First-principles data

MnFe2Co4Pt2 (P3m1), +2% biaxial strain in the (0001) plane / rev-vdW-DF2 / DOS near E_F (about ±0.2 eV): 1.212 states/eV per atom / electron spin polarization in an energy window around E_F: -35.82 % / maximum atom-resolved spin moment: 2.719 μ_B
LaBiCu2O4 (No. 164) / HSE06 hybrid DFT / theoretical lowest direct bandgap: 3.241 eV / G_H: 26.53 GPa / isotropic Young's modulus in the Voigt–Reuss–Hill (VRH) scheme: 73.21 GPa / elastic stiffness c11: 155.1 GPa / elastic stiffness c12: 67.63 GPa / elastic stiffness c13: 71.68 GPa
Cd2SeTe (No. 115) / r2SCAN meta-GGA / density ρ: 5.598 g/cm³ / ⟨d_NN⟩: 2.719 Å / cell parameter a: 4.498 Å / length of lattice vector c: 6.324 Å / d_min(Cd–any atom): 2.687 Å
N (No. 71) / TASK (remark: doubtful) / hole eff. mass (directional harmonic avg.): 6.239 mₑ
Sc2Se3 (Immm), on the lattice of Ag2Se3 / HSE03+SOC / theoretical energy band gap: 0.00 eV [expt.: unstrained Sc2Se3 (Fddd): band gap 2.13 eV]
PbHg2S2Se (No. 5) / r2SCAN+rVV10 / mean distance between the lead site and the 4 closest atoms: 2.895 Å
C40 TiSi2 (No. 180), +2% (10-10) biaxial strain, out-of-plane dimension fixed / r2SCAN+D3(BJ) / theoretical energy band gap: 0.00 eV [expt.: unstrained TiSi2 (ε): band gap 0 eV (metallic, no gap)]
AlCuS2 (No. 166), at the lattice parameters of ScCuS2 / r2SCAN meta-GGA / theoretical lowest direct bandgap: 2.175 eV [expt.: unstrained AlCuS2 (chalcopyrite, I-42d): band gap 3.5 eV (298 K)]
CoPt3Ni4 (Imm2), +2% biaxial strain in the (100) plane / PET-OMat-S (machine-learned potential) / volume per atom: 12.9 Å³ per atom
AgCd2AlTe4 (No. 121) / MACE-MPA-0+D3(BJ) (machine-learned potential) / compression modulus: 42 GPa
C10H4Br2N4S4 (P21/c), at 1 GPa / HSE06+D3(BJ) / m_e*: 1.47 mₑ
Pb3GeS2SeTe (I4mm) / PET-MAD-S 1.6 (machine-learned potential) / min. optical phonon freq. at Γ (imag. as negative): -158.1 1/cm